First-principles data

a-Ga-Zn-O (cation ratio Ga:Zn = 1:2), Zn atom (bonded to 4 O; 3.74 Å from the defect) at an O vacancy (charge +2; the missing O was bonded to 3 Zn; nearest metals Zn at 1.8 Å, Zn at 1.9 Å, Ga at 3.0 Å, Ga at 3.1 Å and Ga at 3.2 Å) | HSE06 on r2SCAN geometries (remark: such values missed their lab check; a learned potential made the glass; includes a lasting rearrangement of the glass) | QCC C_Q for Zn-67: 37.3 MHz
amorphous oxide with a metal composition of In:Ga:Zn = 1:3:6, Zn atom (bonded to 3 O and 1 H; to 4 O without the defect; 1.75 Å from the defect) at an O vacancy holding one H (charge +1; as H on metal; the missing O was bonded to 1 Ga and 3 Zn; nearest metals Zn at 1.6 Å, Ga at 2.3 Å, Zn at 2.5 Å, Ga at 3.0 Å and Zn at 3.2 Å) | r2SCAN meta-GGA (remark: such values missed their lab check; a learned potential made the glass) | QCC C_Q for Zn-67: -14.9 MHz | electric-field-gradient (EFG) asymmetry η: 0.88
a-In-Zn-O (cation ratio In:Zn = 1:2), Zn atom (bonded to 4 O; 3.22 Å from the defect) at interstitial H (charge -1; as H on metal; nearest metals Zn at 1.7 Å, In at 2.0 Å, Zn at 2.7 Å, In at 2.8 Å and Zn at 2.9 Å) | r2SCAN meta-GGA (remark: such values missed their lab check; a learned potential made the glass; usually not the lowest form at this charge; includes a lasting rearrangement of the glass) | QCC C_Q for Zn-67: 20.3 MHz | electric-field-gradient (EFG) asymmetry η: 0.71
a-Ga-Zn-O (cation ratio Ga:Zn = 2:1), Zn atom (bonded to 4 O; 4.00 Å from the defect) at interstitial H (charge +1; as a hydroxyl; nearest metals Zn at 2.4 Å, Ga at 2.4 Å, Ga at 2.5 Å, Zn at 2.6 Å and Ga at 2.7 Å) | LAK on r2SCAN geometries (remark: such values missed their lab check; a learned potential made the glass) | QCC C_Q for Zn-67: 17.5 MHz
a-Ga-Zn-O (cation ratio Ga:Zn = 1:5), Zn atom (bonded to 5 O; 3.42 Å from the defect) at interstitial H (charge +1; as a hydroxyl; nearest metals Zn at 2.5 Å, Zn at 2.5 Å, Zn at 2.6 Å, Zn at 2.8 Å and Zn at 2.9 Å) | HSE06 on r2SCAN geometries (remark: such values missed their lab check; a learned potential made the glass; includes a lasting rearrangement of the glass; the sign means little, as η is near 1) | QCC C_Q for Zn-67: -24.9 MHz
amorphous InGaZnO4, Zn atom (bonded to 5 O; 2.86 Å from the defect) at an O vacancy with one H 2.7 Å away (charge -1; as H on metal; the missing O was bonded to 1 In and 2 Zn; the metals nearest to the vacant site are Zn at 1.2 Å, Zn at 1.8 Å, In at 2.3 Å, Ga at 2.9 Å and Ga at 2.9 Å) | HSE06 on r2SCAN geometries (remark: such values missed their lab check; a learned potential made the glass; metals trap two of the electrons, and in HSE06 such forms are almost never as stable as charge +1) | QCC C_Q for Zn-67: -14.6 MHz
a-In-Zn-O (cation ratio In:Zn = 5:1), Zn atom (bonded to 5 O; 3.65 Å from the defect) at interstitial H (charge -1; as H on metal; nearest metals In at 1.9 Å, In at 2.0 Å, Zn at 2.7 Å, In at 2.9 Å and In at 3.5 Å) | r2SCAN meta-GGA (remark: such values missed their lab check; a learned potential made the glass; usually not the lowest form at this charge; includes a lasting rearrangement of the glass; the sign means little, as η is near 1) | QCC C_Q for Zn-67: 23.4 MHz | electric-field-gradient (EFG) asymmetry η: 0.94
amorphous In-Ga-Zn oxide (In:Ga:Zn = 2:1:3), Zn atom (bonded to 4 O and 1 H; to 4 O without the defect; 1.86 Å from the defect) at an O vacancy holding one H (charge -1; as H on metal; the missing O was bonded to 2 In and 2 Zn; nearest metals In at 1.4 Å, In at 2.3 Å, Zn at 2.4 Å, Zn at 3.1 Å and Zn at 3.1 Å) | r2SCAN meta-GGA (remark: such values missed their lab check; a learned potential made the glass; it may ionize in a larger cell; metals trap two of the electrons, and in HSE06 such forms are almost never as stable as charge +1) | QCC C_Q for Zn-67: -17.9 MHz | electric-field-gradient (EFG) asymmetry η: 0.87
amorphous oxide with a metal composition of In:Ga:Zn = 1:2:1, Zn atom (bonded to 4 O; 2.84 Å from the defect) at interstitial H (charge +1; as a hydroxyl; nearest metals Zn at 2.4 Å, Ga at 2.5 Å, In at 2.7 Å, Zn at 2.8 Å and Zn at 2.9 Å) | LAK on r2SCAN geometries (remark: such values missed their lab check; a learned potential made the glass) | QCC C_Q for Zn-67: -23.4 MHz
a-In-Zn-O (cation ratio In:Zn = 1:3), Zn atom (bonded to 4 O; 3.76 Å from the defect) at interstitial H (charge -1; as H on metal; nearest metals Zn at 1.6 Å, Zn at 1.7 Å, Zn at 2.7 Å, In at 2.9 Å and Zn at 3.2 Å) | LAK on r2SCAN geometries (remark: such values missed their lab check; a learned potential made the glass; usually not the lowest form at this charge; includes a lasting rearrangement of the glass) | QCC C_Q for Zn-67: 7.5 MHz
amorphous In-Ga-Zn oxide (In:Ga:Zn = 5:1:6), Zn atom (bonded to 3 O and 1 H; to 4 O without the defect; 1.65 Å from the defect) at an O vacancy holding one H (charge -1; as H on metal; the missing O was bonded to 1 In and 2 Zn; nearest metals Zn at 1.9 Å, Zn at 2.0 Å, In at 2.4 Å, In at 2.7 Å and Zn at 2.8 Å) | HSE06 on r2SCAN geometries (remark: such values missed their lab check; a learned potential made the glass; metals trap two of the electrons, and in HSE06 such forms are almost never as stable as charge +1) | QCC C_Q for Zn-67: -11.5 MHz
a-Ga-Zn-O (cation ratio Ga:Zn = 1:1), Zn atom (bonded to 4 O; 3.82 Å from the defect) at an O vacancy (charge 0; the missing O was bonded to 2 Ga and 1 Zn; nearest metals Zn at 1.4 Å, Ga at 1.7 Å, Ga at 3.0 Å, Ga at 3.1 Å and Ga at 3.4 Å) | LAK on r2SCAN geometries (remark: such values missed their lab check; a learned potential made the glass) | QCC C_Q for Zn-67: -28.7 MHz